compound & symmetry & functional & one-dimensional r.m.s. amplitude of vibration of lithium atoms at 298 K [angstrom] & one-dimensional r.m.s. amplitude of vibration of niobium atoms at 298 K [angstrom] & one-dimensional r.m.s. amplitude of vibration of fluorine atoms at 298 K [angstrom] \\
\hline
LiNbF$_6$ & R$\bar{3}$ & r²SCAN & 0.142 & 0.106 & 0.148 \\